RPBE on rescaled r2SCAN geometries run on Os₂Al₃ [I4/mmm, no. 139] finished: bulk density of states at the Fermi level = 0.349 states/(eV atom)
PBEsol on rescaled r2SCAN geometries run on Pt₂Al₃ [P3̄m1, no. 164] finished: bulk density of states at the Fermi level = 0.176 states/(eV atom)
PBEsol on rescaled r2SCAN geometries run on Pd2Al3 [P-3m1] finished: bulk density of states at the Fermi level = 0.239 states/(eV atom)